DFT results

Compound	Space group	Case	Method	Result
WMoTe4	P21/m	-	PBE+D3(BJ)	unit-cell parameter a 6.301 Å; b 3.482 Å; c lattice constant 13.42 Å; ρ_calc 8.934 g/cm^3; mean nearest-neighbour (NN) spacing 2.738 Å; cell angle beta (conventional cell) 93.89 degrees
wurtzite GaAs	P63mc, No. 186	(0001) biaxial strain, ε = +1.5%	MACE-MPA-0 (machine-learned potential)	min. optical phonon freq. at Γ (imag. as negative) 61.00 cm-1